Calculated properties

trigonal InGa₅As₆ [P3m1], neutral In antisite on the Ga site (site 3 of 5), 36-atom simulation cell by HSE06+D3(BJ) → theoretical largest eigenvalue gap in the neighborhood of the Fermi level 0.925 eV, theoretical E_LUMO − E_HOMO 0.925 eV
monoclinic SnGeO₄ [P2/c] by DFT-PBEsol → theoretical largest eigenvalue gap in the neighborhood of the Fermi level 1.560 eV, theoretical E_LUMO − E_HOMO 1.560 eV